Simulation summary

Calculations on Zr2Ni2Rh in P4/mbm, #127 with DFT (r2SCAN) yield a theoretical band gap E_g of 0.00 eV.
With hybrid DFT (HSE06), we obtain for SrZr3O4F6 in Fm-3m, #225 a theoretical band gap E_g of 6.40 eV.
With hybrid DFT (HSE06), we obtain for Pd2AsTe in P21/c a theoretical band gap E_g of 0.00 eV.
With hybrid DFT (HSE06), we obtain for ZnPtF5 in C2/c, #15 a theoretical band gap E_g of 2.90 eV.